We ran DFT (PBEsol) on HgCd5Se5Te (Cm) and found that its average Hg-site bond length (4 nearest neighbors) is 2.659 Å.
When Ga2LuN12Sc8Y (C2/m, no. 12) is calculated with DFT (PBEsol), the V/N is 11 Å^3/atom.
When BiSb3Se6 (R3m, no. 160) is calculated with PET-OMat-S+D3(BJ) (machine-learned potential), the C44 is 22.85 GPa and the ν_H is 0.292.
We ran DFT-LDA on COTi2 (R-3m, no. 166) ((11-20) in-plane biaxial strain of -1%) and found that its near-Fermi-level density of states (DOS, window half-width ≈ 0.2 eV) is 0.405 states/eV per atom.
When BeBi3PS4 (P-43m) is calculated with DFT (PBE) (remark: without LO-TO splitting), the highest phonon wavenumber at q = 0 (without LO–TO splitting) is 600 cm^-1.
When AlGaIn2N4 (I-4, no. 82) ((001) in-plane biaxial strain of -1.5%) is calculated with DFT (PBEsol), the (001) out-of-plane strain is 1.847 %.
When AlAsInP (R3m, no. 160) is calculated with DFT (PBEsol), the electron effective mass is 0.08 m_0.
We ran SevenNet-l3i5 (machine-learned potential) on Pb (Im-3m, no. 229) (remark: doubtful: the cell is unstable against strain in DFT) and found that its C11 is 32.67 GPa, its C12 is 36.75 GPa and its C44 is 5.73 GPa.
When O6Sr2TiZr (I4/m, no. 87) is calculated with DFT (PBE), the a-axis lattice constant is 5.688 Å, the length of lattice vector c is 8.162 Å, the mass per unit volume is 5.161 g/cm^3 and the mean distance to the closest neighbouring atom is 2.125 Å.
We ran DFT-LDA on OPTa (P21/c, no. 14) and found that its near-Fermi-level density of states (DOS, window half-width ≈ 0.4 eV) is 0.363 states/eV per atom.
When As2BaPdZn (C2/m, no. 12) is calculated with PET-OMAD-S (machine-learned potential), the bulk modulus K is 58 GPa.
We ran HSE06@PBE on LiNO3 (R-3c, no. 167) and found that its calculated band-gap energy is 5.2 eV.
We ran DFT (PBE) on Cu2O2Pb (C2/c, no. 15) (shear strain of +2.25% between the [100] and [010] directions) and found that its electron effective mass is 0.44 m_0.
When monoclinic AlNbO4 ((100) in-plane biaxial strain of +4.5%) is calculated with DFT (PBE), the V/N is 13 Å^3/atom.
We ran PET-MAD-S 1.6 (machine-learned potential) on Ag3Cu3Bi2 (Pmm2) (+3% biaxial strain in the (001) plane) and found that its strain-induced change in total energy is 5.229 meV per atom and its mean biaxial stress (tension positive) is 1.446 GPa.
When CoNiSi4 (P4/mmm) is calculated with GFN1-xTB (tight binding), the V/N is 14 Å^3/atom.